DFT results

1. Mn3Ni (#139): r2SCAN atomic volume 13.3 Å3/atom
2. Ti6In2C (#225): r2SCAN wavelength of the reflectance dip 690 nm, reflectance R(λ_dip) 51 %
3. La3Ni7Cu2 (#166): r2SCAN number of 3d electrons per copper atom in filled states 9.7, E_F-referenced center of mass of the occupied Cu 3d partial DOS -3.31 eV
4. CsFe2PdCl8 (#12): r²SCAN+U+rVV10 shifted to the HSE06 gap calculated absorption threshold measured from the band-gap energy 0.05 eV, direct optical absorption onset E_onset at 10 μm⁻¹ 1.70 eV, ideal solar cell efficiency for a 0.5 μm thick absorber with direct absorption only 28.0 %
5. CaMnSnBr6 (P-31c): r²SCAN+U+rVV10 magnitude of e²qQ/h at the Mn site 0.722 MHz, highest zero-field quadrupole resonance frequency of the Mn nuclei 0.217 MHz, principal EFG component V_zz at the Sn site 0.18 ×10²¹ V/m², (V_xx − V_yy)/V_zz at the Sn site 0.00, principal EFG component V_zz at the Br site 17.5 ×10²¹ V/m², (V_xx − V_yy)/V_zz at the Br site 0.87
6. C15H15N3O5Zn (#2): r²SCAN+rVV10 number of 2p electrons per carbon atom in filled states 2.6, normalized first moment of the occupied C 2p projected density of states about the VBM -5.01 eV, number of 2p electrons per oxygen atom in filled states 4.8, normalized first moment of the occupied O 2p projected density of states about the VBM -2.96 eV
7. Sc4Sb3Te (#65): r²SCAN+rVV10 bulk modulus K 72 GPa
8. Ba2UPuO6 (#87): r²SCAN+U atomic volume 17.1 Å3/atom
9. La6RuRh2Ir (#146): r2SCAN La 5d contribution to N(E_F) in states per eV per La atom 0.48, La 4f contribution to N(E_F) in states per eV per La atom 0.050, Ru 4d contribution to N(E_F) in states per eV per Ru atom 0.20, Rh 4d contribution to N(E_F) in states per eV per Rh atom 0.13, Ir 5d contribution to N(E_F) in states per eV per Ir atom 0.13
10. Sc2Pd2Ga3 (#12): r2SCAN ΔH_f -0.78 eV per atom
11. GaGeAsS (#156): r²SCAN+rVV10 ΔH_f -0.39 eV per atom
12. Y2ScMg8 (#12): r2SCAN C11 92.7 GPa, C12 29.3 GPa, C13 3.3 GPa, C22 80.5 GPa, C23 23.9 GPa, C33 96.4 GPa